Simulation summary

formula & case & theory & remark & initial-state O 1s core-level binding energy shift relative to the O average in the defect-free film [eV] & initial-state O 1s core-level shift (CLS) from the same atom's binding energy in the pristine structure [eV] \\
\hline
amorphous InGaZnO4 & O atom (bonded to 2 In and 2 Zn; 3.33 Å from the defect) at an O vacancy (charge 0; the missing O was bonded to 1 In, 1 Ga and 1 Zn; nearest metals In at 1.6 Å, Ga at 1.7 Å, Zn at 2.2 Å, Zn at 3.0 Å and Ga at 3.6 Å) & DFT-r2SCAN & not checked against measurements; a learned potential made the glass; with the core hole its sign may differ & 0.49 & 0.05 \\